## F7SnY [P2_1]
r2SCAN+rVV10 results
formation energy per atom: -3.55 eV atom⁻¹

## CoPPt5 [P4/mmm]
r²SCAN results
formation energy per atom: -0.31 eV atom⁻¹

## cubic Sc2O3 [Ia-3]
HSE06 results
formation energy per atom: -3.74 eV atom⁻¹
experiment: formation enthalpy = -3.9604 eV/atom

## GeNi4Sc [F-43m]
r²SCAN results
formation energy per atom: -0.32 eV atom⁻¹

## Cs2O18Rb3Ti8 [Pm]
r²SCAN results
formation energy per atom: -2.99 eV atom⁻¹

## chalcopyrite ZnSiP2 [I-42d]
r²SCAN results
formation energy per atom: -0.40 eV atom⁻¹
experiment: formation enthalpy = -123.9 kJ/mol

## AsCaNi [Pnma]
r²SCAN results
formation energy per atom: -0.84 eV atom⁻¹

## MgSeO3·2H2O [P2_1/c]
r²SCAN results
formation energy per atom: -1.40 eV atom⁻¹

## rhombohedral GeI3Rb [R3m]
r2SCAN+rVV10 results
formation energy per atom: -0.86 eV atom⁻¹

## Cs6F23Te4Tl2Y [C2/m]
r2SCAN+rVV10 results
formation energy per atom: -2.68 eV atom⁻¹

## C37W35 [P3m1]
r²SCAN results
formation energy per atom: -0.07 eV atom⁻¹

## Ge3P2Se3 [R3m]
r2SCAN+D4 results
formation energy per atom: 0.03 eV atom⁻¹